Simulation summary

CrSi2-type Ge2Ta by DFT (PBE) => total magnetic moment per atom 0.0 Bohr magnetons per atom
LaNi2P2 in I4/mmm by the RPA on formation and cohesion (on PBEsol's orbitals) => formation energy in the random phase approximation -0.96 eV atom⁻¹
Cu4O3 in I41/amd by DFT (PBE) => bulk modulus 119 GPa
GaPZr4 in No. 97 by DFT (r2SCAN) => E_f -0.9 eV atom⁻¹
CeNF in P4/nmm by hybrid DFT (HSE06) => computed Eg (direct) 2.57 eV
SrHgSbF in P4/nmm by DFT (r2SCAN) => mass density 7.46 g/cm3, E_hull (compound itself excluded from the hull) 76 meV/atom, cohesive energy 3.24 eV atom⁻¹, DOS at the Fermi level 0.137 per eV per atom
HoNiBC in P4/nmm by DFT (PBE) => mass density 8.52 g/cm3, E_hull (compound itself excluded from the hull) -49 meV/atom, DOS at the Fermi level 0.19 per eV per atom
FeSiO3 in C2/c by r2SCAN+U => E_f -2.5 eV atom⁻¹ [experimental value: Fe2Si2O6 (ferrosilite, Pbca): formation enthalpy -2390.4 kJ/mol, or -2.4775 eV/atom (298 K)]
A15 AsV3 in No. 223 by DFT (PBE) => bulk modulus 194 GPa
Cr2Lu5O12Y in No. 1 by DFT (PBEsol) => maximum magnetic moment on an individual atom 2.40 μ_B, Js 0.00 T, energy of the lowest non-ferromagnetic order relative to the ferromagnetic state -1 meV per magnetic atom
MnRh2Ti in No. 225 by r2SCAN+rVV10 => maximum magnetic moment on an individual atom 3.97 μ_B, Js 1.01 T, Fermi-level spin polarization magnitude 21 %, energy of the lowest non-ferromagnetic order relative to the ferromagnetic state 84 meV per magnetic atom
SiH3F3·H2O in P21 by DFT (r2SCAN) => total magnetic moment per atom 0.0 Bohr magnetons per atom
ClIRb in No. 139 by DFT (PBE) => total magnetic moment per atom 0.0 Bohr magnetons per atom
MnNa2NiO4 in No. 13 by r2SCAN+U => mean atomic volume 10 Å³/atom
CsF6RbSr2 in No. 155 by DFT (r2SCAN) => total magnetic moment per atom 0.0 Bohr magnetons per atom
Ag2ClCs2Te2 in No. 139 by DFT (r2SCAN) => mass density 5.40 g/cm3, E_hull (compound itself excluded from the hull) 32 meV/atom, cohesive energy 2.85 eV atom⁻¹, DOS at the Fermi level 0.31 per eV per atom